First-principles data

amorphous Ga-Zn oxide (Ga:Zn = 1:2), O atom (neighbours Ga at 1.95 Å (which has 4 O), Ga at 1.96 Å (3 O), Zn at 1.97 Å (4 O), Zn at 2.15 Å (4 O); 1.69 Å from the defect) at an O vacancy holding one H (charge 0; as H on metal; the missing O was bonded to 3 Ga; nearest metals Ga at 1.7 Å, Ga at 1.9 Å, Ga at 2.1 Å, Zn at 2.6 Å and Zn at 3.4 Å) by DFT (r2SCAN) (remark: not checked against measurements; a learned potential made the glass; it may ionize in a larger cell; this form is never the stable one in HSE06) -> isotropic component of the ¹⁷O hyperfine tensor -71.2 MHz, ¹⁷O hyperfine principal value (smallest in magnitude) -60.9 MHz, ¹⁷O hyperfine principal value (intermediate in magnitude) -61.3 MHz, ¹⁷O HFC tensor principal value of greatest magnitude -91.5 MHz
SiH₂Cl₂ on an unpassivated Ge(100) wafer surface, p(2×2) with buckled dimers, coverage 0.78 per nm², reacted: split into SiH2Cl (on Ge) and Cl (on Ge), 1 Si-Cl bond opened by RPBE-D3//r2SCAN+rVV10 (remark: the same calculation in r2SCAN+rVV10 missed its lab check; other products may be lower) -> E_ads for reactive adsorption from the gas phase (negative if exothermic) -1.23 eV